Calculated properties

As on Ga's site with added H near the interface of Al2O3 on As-terminated In0.5Ga0.5As(001), distance from interface 1 2.3 Å, within In0.5Ga0.5As, upper (001) face ending in As and adjoining Al2O3 by TASK (remark: one site in one model; the same calculation in HSE06 missed its lab check) → thermodynamic charge transition level ε(+1/-1) referenced to the In0.5Ga0.5As valence band maximum 0.64 eV
hydroxylated monoclinic ZrO2(-111) with 2.3 singly coordinated (terminal) OH, 2.3 bridging OH and 2.3 H2O per nm², reaction O-H* + AlMe2(OiPr) → O-AlMe(OiPr)* + CH4 (first ligand exchange), lateral cell area of 1.33 nm² by r2SCAN+rVV10 (remark: other bonds change too) → difference in zero-point energy between the transition state and the adsorbed state -0.10 eV, zero-point correction to E_ads before reaction 0.04 eV